Simulation summary

LiO(10-10)/AlAs(110) junction; r²SCAN+rVV10; ideal work of separation: 0.199 J m-2; minimum distance across the interface d$_{min}$: 2.73 Å; interface dipole: -0.846 eV
BaSiN$_{2}$(010)/ZnPtF$_{6}$(01-12) junction; r²SCAN+rVV10; ideal work of separation: 1.39 J m-2; minimum distance across the interface d$_{min}$: 2.49 Å; interface dipole: -5.25 eV
Mg$_{2}$Si(111)/CaZnF$_{4}$(001) junction; r²SCAN+rVV10; ideal work of separation: 0.907 J m-2; minimum distance across the interface d$_{min}$: 1.91 Å; interface dipole: -0.507 eV
FeAs$_{2}$(010)/hexagonal CdS(10-10) junction; r²SCAN+rVV10; ideal work of separation: 0.685 J m-2; minimum distance across the interface d$_{min}$: 2.38 Å; interface dipole: 0.108 eV